We ran GGA-PBE on a 2D sheet of Mg1 O2 Sn1 (with the lattice vectors of SnCdO2) (remark: doubtful) and found that its valence band maximum below the vacuum level is 4.20 eV.